| compound | case | functional | bond length from Co to the ligand's carboxyl O [Å] | shortest bond length from Co to water [Å] | longest bond length from Co to water [Å] |
|---|---|---|---|---|---|
| aqueous [Co(C2HO4)(H2O)5]²⁺ ion | octahedral, singlet, ligand bound by 1 carboxyl O, protonated at carboxyl O; ligand, in any protonation state: oxalate | B3LYP-D4/C-PCM with no outer waters | 1.883 | 1.906 | 1.936 |